DFT results

formula & space group & theory & result \\
\hline
CsK$_{2}$Ag$_{3}$P$_{2}$ & R$\bar{3}$m & r2SCAN+rVV10 & electrons per atom (filled shells, Cs 5p) 6.0; band centre from the valence band top (filled shells, Cs 5p) -9.30 eV; electrons per atom (filled shells, K 3p) 6.0; band centre from the valence band top (filled shells, K 3p) -14.47 eV; electrons per atom (filled shells, Ag 4d) 9.8; band centre from the valence band top (filled shells, Ag 4d) -4.22 eV \\
Ni$_{4}$InSb$_{12}$ & Im$\bar{3}$ & r2SCAN meta-GGA & electrons per atom (filled shells, Ni 3d) 8.9; band centre from the Fermi level (filled shells, Ni 3d) -2.52 eV; electrons per atom (filled shells, In 5s) 1.7; band centre from the Fermi level (filled shells, In 5s) -4.41 eV; electrons per atom (filled shells, In 5p) 1.4; electrons per atom (filled shells, Sb 5s) 1.8 \\